First-principles data

[detailed balance with unit sticking on optB88-vdW//rev-vdW-DF2] CH3NCH2 adsorbate on Ni2Al3(10-11), Al-terminated (remark: the same calculation in rev-vdW-DF2 missed its lab check on binding energies): log10 of the desorption rate constant in s⁻¹ at 200 °C = -9.0, log10 of the desorption rate constant in s⁻¹ at 300 °C = -4.3, log10 of the desorption rate constant in s⁻¹ at 400 °C = -1.0
[detailed balance with unit sticking on r2SCAN+rVV10//rev-vdW-DF2] cyclo[CH2CH2CH2CHCH] adsorbed on Al-terminated NiAl(100) (remark: the same calculation in rev-vdW-DF2 missed its lab check on binding energies): log10 of the desorption rate constant in s⁻¹ at 200 °C = -2.5, log10 of the desorption rate constant in s⁻¹ at 300 °C = 1.0, log10 of the desorption rate constant in s⁻¹ at 400 °C = 3.5
[detailed balance with unit sticking on optB88-vdW//rev-vdW-DF2] AlH2(CH3)/D0_23-ZrAl3(110) (Al-terminated) (remark: the same calculation in rev-vdW-DF2 missed its lab check on binding energies): log10 of the desorption rate constant in s⁻¹ at 200 °C = -4.6, log10 of the desorption rate constant in s⁻¹ at 300 °C = -0.8, log10 of the desorption rate constant in s⁻¹ at 400 °C = 1.9
[detailed balance with unit sticking on rev-vdW-DF2] SiH3Br adsorbed on Si-terminated HfSi(210) (axes b < c < a) (remark: this method missed its lab check on binding energies; some starts fell apart, so it may be short-lived): log10 of the desorption rate constant in s⁻¹ at 200 °C = -1.8, log10 of the desorption rate constant in s⁻¹ at 300 °C = 1.4, log10 of the desorption rate constant in s⁻¹ at 400 °C = 3.6